Calculated properties

CsSbTe4 in P-1 by r²SCAN+rVV10 -> crystallographic density Dx 5.35 g/cm^3, cohesive energy per atom 2.64 eV/atom
Pt5Al2O4 in P3m1 by r2SCAN meta-GGA -> crystallographic density Dx 13.91 g/cm^3, decomposition energy (negative if stable) 44 meV per atom, total DOS at the Fermi energy 0.42 per eV per atom
ZnWN2 in P-6m2, NM calculation by HSE06 hybrid DFT -> crystallographic density Dx 10.87 g/cm^3
CuVO2 in C2/m by r²SCAN+U -> crystallographic density Dx 5.38 g/cm^3, decomposition energy (negative if stable) 49 meV per atom
Nd3CuO in Cmcm by r2SCAN meta-GGA -> crystallographic density Dx 7.47 g/cm^3, decomposition energy (negative if stable) 21 meV per atom, total DOS at the Fermi energy 0.72 per eV per atom
BiTeBr in P3m1 by r²SCAN+rVV10 -> crystallographic density Dx 6.57 g/cm^3, decomposition energy (negative if stable) -38 meV per atom, cohesive energy per atom 2.73 eV/atom; vs measured: density 6.65 g/cm³ (experimental density)
CaPtGa in Pnma by r2SCAN meta-GGA -> crystallographic density Dx 8.52 g/cm^3, decomposition energy (negative if stable) -25 meV per atom, cohesive energy per atom 4.52 eV/atom, total DOS at the Fermi energy 0.55 per eV per atom
W4GeSi7 in P4/mmm by r2SCAN meta-GGA -> crystallographic density Dx 10.08 g/cm^3, cohesive energy per atom 5.69 eV/atom, total DOS at the Fermi energy 0.386 per eV per atom
Li3Ni3TaO7 in R3 by r²SCAN+U -> crystallographic density Dx 6.36 g/cm^3, decomposition energy (negative if stable) 26 meV per atom
BaCuAsSe3 in P-3 by r²SCAN+rVV10 -> crystallographic density Dx 5.05 g/cm^3, decomposition energy (negative if stable) 113 meV per atom, cohesive energy per atom 3.76 eV/atom
CsGd2AgS4 in Cmcm by r²SCAN+rVV10 -> crystallographic density Dx 5.52 g/cm^3, decomposition energy (negative if stable) 24 meV per atom, cohesive energy per atom 4.94 eV/atom
Ge3SiO8 in Cmmm by GGA-PBEsol -> crystallographic density Dx 5.74 g/cm^3, decomposition energy (negative if stable) 32 meV per atom
SnSb in R-3m by r2SCAN meta-GGA -> crystallographic density Dx 6.87 g/cm^3, cohesive energy per atom 2.85 eV/atom, total DOS at the Fermi energy 0.466 per eV per atom; vs measured: SnSb (phase not stated): density 6.94 g/cm³
Zr2SiAsSe2 in P-4m2 by rev-vdW-DF2 -> crystallographic density Dx 6.47 g/cm^3, decomposition energy (negative if stable) 36 meV per atom, total DOS at the Fermi energy 0.31 per eV per atom
NiWN2 in P6_3/mmc by r2SCAN meta-GGA -> crystallographic density Dx 11.79 g/cm^3, decomposition energy (negative if stable) 30 meV per atom, cohesive energy per atom 5.87 eV/atom, total DOS at the Fermi energy 0.11 per eV per atom
HoNiO3 in P21/c by r²SCAN+U -> crystallographic density Dx 8.63 g/cm^3